Compound & Case & Theory & Remark & Initial-state O 1s binding energy relative to the average for oxygen in the defect-free film [eV] & Initial-state O 1s core-level binding energy shift relative to the same atom in the defect-free structure [eV] \\
\hline
amorphous InGaZnO4 cooled from the melt at 3 K/ps & O atom (bonded to 1 In and 2 Ga; 2.55 Å from the defect) at an O vacancy holding one H (charge -1; as H on metal; the missing O was bonded to 2 In and 1 Zn; nearest metals Zn at 1.4 Å, Ga at 1.5 Å, In at 2.4 Å, Zn at 2.9 Å and Zn at 3.5 Å) & DFT (r2SCAN) & not checked against measurements; a learned potential made the glass; metals trap two of the electrons, and in HSE06 such forms are almost never as stable as charge +1; without the cell's charged background, about 0.2 eV higher per unit of positive charge; with the core hole its sign may differ & -0.18 & 0.09 \\